{"compound": "InGaAl2O6", "space_group": "Cm", "method": "HSEsol", "remark": "doubtful: it includes the strain energy of another functional's geometry", "energy of mixing from GaAlO3 and InAlO3 in the Cm structure [meV/atom]": -27.05}